DFT results

ordered Cd0.5Zn0.5Sb2 (110) (F222, no. 22), film thickness 6.9 Å by PET-OMat-S (machine-learned potential) => surface energy σ 0.4 J m⁻²
Hf1 Nb1 S4 (P-3m1, no. 164), neutral Nb vacancy defect, 24-atom supercell, elemental reference states by PBE+D3(BJ) => formation energy E_f 4.9 eV